Calculated properties

Q: What does PBEsol give for an ilmenite-type ZnSnO3(10-11) slab (8.8 Å thin film)?
A: The IP is 6.88 eV.

Q: What does MEAM (force field) give for Fe2CoNi2 (space group Cm, #8)?
A: The isotropic shear modulus μ (Hill approximation) is 71.42 GPa, the VRH Young's modulus is 190.6 GPa and the ν_VRH is 0.334.

Task: estimate the optB88-vdW result for a neutral Li interstitial in HfO2 (space group Pca21) (24-atom cell, Hf-rich) (remark: doubtful: it includes the strain energy of another functional's geometry).
Answer: formation energy E_f 2.13 eV

Task: estimate the r2SCAN+D3(BJ) result for a sheet of TiOCl (space group Pmmn, #59) (2-layer-thick film).
Answer: cleavage energy Ecl 0.30 J/m^2

Task: estimate the PBE result for a FeB-type HfSi(010) slab (space group Pnma, #62) (7.5 Å thin film).
Answer: N(E) within ~0.2 eV of EF 0.489 states/eV per atom

Q: What does r2SCAN give for PtPdTe2Se2 (space group Pm)?
A: The N(E) within ~0.4 eV of EF is 0.359 states/eV per atom.

Q: What does PBE give for TiVSi4 (space group F222, #22)?
A: The average volume per atom is 13.4 Å3/atom.

Task: estimate the PBE+D3(BJ) result for a sheet of 2H-TaS2 (4-layer-thick film).
Answer: cleavage energy Ecl 0.55 J/m^2

Q: What does TPSS give for ZrFe6Si3Ge3 (space group P3m1) (remark: not the ground state)?
A: The N(E) within ~0.4 eV of EF is 0.858 states/eV per atom, the spin polarisation in the vicinity of the Fermi level is -38.99 % and the highest spin moment of any atom is 1.402 Bohr magnetons.

Q: What does HSE06 give for a sheet of InGaSeTe (space group P3m1, #156) (1-layer)?
A: The computed Eg (direct) is 2.549 eV.

Task: estimate the PBEsol result for CsRbS3 (space group Cmc21, #36).
Answer: computed band gap Eg 1.37 eV

Task: estimate the PBE result for Al2NiAg (space group P2/m, #10).
Answer: D_calc 6.251 g cm⁻³, mean nearest-neighbor separation 2.653 angstrom, Ag–neighbour distance averaged over the 12 closest atoms 2.751 angstrom and Ni–neighbour distance averaged over the 12 closest atoms 2.751 angstrom

Q: What does vdW-DF-cx give for a VNbS4(010) slab (space group Cmmm, #65) (8.3 Å thin film)?
A: The WF is 5.36 eV.

Task: estimate the PBEsol result for an In2AlPSb2(010) slab (space group Imm2, #44) (8.8 Å thin film).
Answer: IP 4.56 eV

Task: estimate the optB88-vdW result for a D022 NbAl3(100) slab (5.7 Å thin film).
Answer: computed band gap Eg 0.00 eV
When bulk NbAl3 (tI8 (Al3Ti type), I4/mmm) is measured, the band gap is 0 eV (a metal, no gap).

Task: estimate the revTPSS result for a neutral Si-on-Ge antisite in W2GeSi3 (space group P2/m, #10) (24 atoms per supercell).
Answer: N(E) within ~0.4 eV of EF 0.143 states/eV per atom

Q: What does AM05 give for As substituting for Pb in Ga4PbSi (space group R3m) (1 in 4) (remark: doubtful: it includes the strain energy of another functional's geometry)?
A: The substitution energy is -0.44 eV.

Q: What does PBEsol give for a CrB-type NiB(001) slab (7.4 Å thin film)?
A: The surface energy per unit area is 2.84 J/m^2.

Q: What does HSE06@PBE give for a sheet of HfSSe (space group P3m1, #156) (3-layer-thick film)?
A: The computed band gap Eg is 1.40 eV.

Task: estimate the LDA result for In2SeS (space group Pmn21, #31).
Answer: computed Eg (direct) 1.299 eV

Q: What does r2SCAN give for Fe3Co2 (space group R-3m, #166)?
A: The N(E) within ~0.2 eV of EF is 0.458 states/eV per atom, the spin polarisation in the vicinity of the Fermi level is -41.31 % and the highest spin moment of any atom is 2.884 Bohr magnetons.

Q: What does LDA give for Pb4SO3 (space group Pm, #6) (remark: doubtful: it includes the strain energy of another functional's geometry)?
A: The E_f is -0.96 eV per atom.

Task: estimate the BLYP result for the (110) surface of IrNiCuAl3 (space group P4mm) (4.2 Å film) (remark: doubtful: it includes the strain energy of another functional's geometry).
Answer: surface energy per unit area 1.08 J/m^2

Task: estimate the PBE result for a neutral vacant N site (site 5 of 6) in YSc3Al2N6 (space group P3m1, #156) (48 atoms per supercell).
Answer: computed largest energy gap near the Fermi level 0.270 eV and computed occupied-unoccupied gap 0.000 eV

Task: estimate the PBE result for a zincblende InN(110) slab (10.6 Å thin film).
Answer: E_vac − E_CBM 4.73 eV
When InN (P63mc) is measured, the electron affinity is 5.8 eV (approximate).

Q: What does SCAN give for a neutral Al interstitial in Ga5AlN6 (space group P31m) (36-atom cell, from the pure elements) (remark: doubtful: it includes the strain energy of another functional's geometry)?
A: The formation energy E_f is 6.54 eV.

Task: estimate the PBEsol result for Ta4W2CN5 (space group Pm, #6).
Answer: N(E) within ~0.4 eV of EF 0.322 states/eV per atom

Q: What does PBE give for As replacing C in Li2Fe2CS (space group P4mm, #99) (1/4 substitution) (remark: doubtful)?
A: The N(E) within ~0.4 eV of EF is 0.429 states/eV per atom.

Q: What does PBEsol give for an inverse Heusler Mn2RuSi(110) slab (space group F-43m, #216) (4.0 Å thin film)?
A: The WF is 4.67 eV.

Task: estimate the PBE result for a neutral vacant C site (site 2 of 2) in Ge5SiC2 (space group P3m1, #156) (32-atom cell, chemical potentials of the pure elements) (remark: doubtful: it includes the strain energy of another functional's geometry).
Answer: formation energy E_f -2.20 eV

Task: estimate the PBE+D3(BJ) result for WTiMoS6 (space group Cm, #8).
Answer: mean spacing of neighbouring layers 5.883 angstrom

Q: What does PET-OMat-S (machine-learned potential) give for a neutral Ge-on-Hf antisite (site 2 of 2) in Hf2GeSiO8 (space group I-4, #82) (24-atom cell, chemical potentials of the pure elements)?
A: The formation energy E_f is 7.75 eV.